Calculated properties

| Compound | Space group | System | Theory | Remark | Result |
|---|---|---|---|---|---|
| Ge2WCrTe6 | #146 | nanosheet, number of layers: 2 | LDA | doubtful | WF 4.80 eV |
| WC-type molybdenum monophosphide | - | (11-20) face, d_slab = 9.6 Å | PET-OMAD-S (machine-learned potential) | - | γ_surf 2.53 J m⁻² |